DFT results

At the r2SCAN+U level, Mn2Ni3Mg8O13 [P1] (elements: Mg and Ni) shows a minimum Mg/Ni site-exchange energy of -0.06 eV.